tetragonal (P42/nmc) ZrO2 with Y on 12.5% of the cation sites and compensating vacancies on 3.12% of the O sites, with the dopants filling adjacent cation planes in turn, normal to the polar phase's a axis, stress-free, Zr28Y4O62 cell / r2SCAN (remark: the tetragonal cell is distorted, and is tetragonal only on average) / ε_∞ (mean): 4.89